First-principles data

Within r²SCAN, an O atom (bonded to 2 In and 1 Ga; to 3 In and 1 Ga without the defect; 3.48 Å from the defect) at an O vacancy (charge +2; the missing O was bonded to 2 In and 1 Ga; nearest metals In at 2.5 Å, In at 2.6 Å, Ga at 2.9 Å, Ga at 3.1 Å and In at 3.5 Å) in amorphous In-Ga mixed oxide with a molar In-to-Ga ratio of 3:1 (remark: not checked against measurements; a learned potential made the glass; without the cell's charged background, about 0.2 eV higher per unit of positive charge; with the core hole its sign may differ) is found to have an initial-state O 1s binding-energy shift (relative to its element's mean in the defect-free film) of -0.05 eV and an initial-state O 1s binding-energy shift (relative to the same atom without the defect) of -0.01 eV.
An Al-for-In substitution in c-In2O3 (charge +1, spin 1/2, on the In site with 6 O at a mean 2.19 Å, about C2 symmetry, nucleus: In with 5 O at 2.11 to 2.19 Å, 2.53 Å from the atom with the most spin, mean of 2 alike) was studied in HSE06, where its quadrupole coupling eQVzz/h of ¹¹⁵In equals -134 MHz, its field-gradient asymmetry η equals 0.44, its net spin on the atom (in its Voronoi cell) equals 0.000 electrons, its net s spin on the atom (in its PAW sphere) equals -0.005 electrons, its net p spin on the atom (in its PAW sphere) equals -0.003 electrons and its net d spin on the atom (in its PAW sphere) equals 0.005 electrons.
The reaction MoOCl4 → MoOCl3* + Cl* on a-Al2O3 slab with 7.2 surface OH per nm² (1.11 nm² cell) was studied in HSE06-D3(BJ)//r2SCAN+rVV10 (remark: r2SCAN+rVV10 missed its lab check on barriers; one patch of a glass that a learned potential made; the saddle may be that of another motion; the slab has a lower form), where its transition-state energy (relative to the separated reactants) equals -0.38 eV.
The ligand transfer F* + Hhfac → hfac* + HF, which hands hfac to a top Al atom (originally bonded to 5 F) on amorphous AlF3 (1.39 nm² cell) was studied in ωB97M-V//r2SCAN+rVV10 (remark: not checked against measurements; one site of one small amorphous model), where its adsorption energy before reaction (negative if bound) equals -1.69 eV, its reaction energy (from the separated reactants to the adsorbed products, before desorption) equals -0.17 eV and its reaction energy (from the separated reactants to the separated products, in the surface's lowest form found) equals -0.45 eV.
Pca2₁ HfO2 ((011) film at +3% biaxial strain, uniform polarization reversal with oxygen crossing the cation planes, through Pbcm) was studied in r2SCAN+rVV10, where its volume per cation site (at the transition state) equals 33.14 Å³ and its calculated band gap (at the transition state) equals 4.9 eV.
a free-standing rutile (P42/mnm) TiO2(001) slab with 10 cation layers (at -2% biaxial strain, bare) was studied in r2SCAN+rVV10 (remark: the same calculation in HSE06 missed its lab check; the k-mesh can miss a band edge), where its ionisation energy (from the bulk band edge, face with the higher vacuum level) equals 6.06 eV and its ionisation energy (from the bulk band edge, face with the lower vacuum level) equals 6.05 eV.
Within HSE06, In2Ni3S2 shandite (r2SCAN structure) is found to have a ballistic conductance per area (across the (0001) plane) of 0.250 ×10¹⁵ S/m², a ballistic conductance per area (across the (10-10) plane) of 0.374 ×10¹⁵ S/m², a ballistic conductance per area (across the (11-20) plane) of 0.389 ×10¹⁵ S/m² and a ballistic conductance per area (across the (10-11) plane) of 0.370 ×10¹⁵ S/m².
Within PBE0-D3(BJ), the gas-phase reaction [TiF4]2 → 2 TiF4 (remark: not checked against measurements) is found to have a dissociation enthalpy at 298 K of 23.9 kJ/mol and a reaction entropy at 298 K and 1 bar of 146 J/(mol K).